Simulation summary

[r²SCAN+D3(BJ)] Zr2VS4Se2 in P3m1, #156, under 2 GPa: length of lattice vector a = 3.468 Å, c lattice constant = 18.42 Å, mass per unit volume = 4.497 g/cm^3, mean NN distance = 2.541 Å, d_min(Zr–first shell) = 2.547 Å, longest Zr–neighbour distance in the first coordination sphere = 2.553 Å